Calculated properties

Formula & Symmetry & System & Method & Surface energy [J/m2] \\
\hline
Sr$_4$Hf$_3$O$_{10}$ & I4/mmm, #139 & (100) facet & r²SCAN & 1.17 \\
rhombohedral perovskite BiAlO$_3$ & - & (10$\bar{1}$4) facet & r²SCAN & 1.20 \\
titanium tin carbide MAX phase & - & (0001) facet & r²SCAN & 1.81 \\
Rb2Lu4Cu4S9 & C2/m & (101) surface & r²SCAN & 0.59 \\
Sc$_8$As$_4$Se$_3$ & C2/m, #12 & (20$\bar{1}$) facet & r²SCAN & 0.68 \\
LiIr$_2$Si & Fm$\bar{3}$m, #225 & (110) facet & r²SCAN & 2.25 \\
Fe$_3$Ir$_4$ & C2/m, #12 & (111) facet & r²SCAN & 2.67 \\
praseodymium palladium silicide (PrPd2Si) & Pnma & (211) facet & r²SCAN & 1.20 \\
YCu$_4$Al & Cmmm, #65 & (010) facet & r²SCAN & 1.51 \\
Tl$_3$HoS$_3$ & P2$_1$/m, #11 & (10$\bar{1}$) facet & r²SCAN+rVV10 & 0.30 \\
monoclinic Ag2 Hg1 S3 Se1 Sn1 & No. 8 & (0 0 1) face & r²SCAN & 0.26 \\
Cu$_2$CdGeTe$_2$Se$_2$ & Fmm2, #42 & (010) facet & r²SCAN & 0.40 \\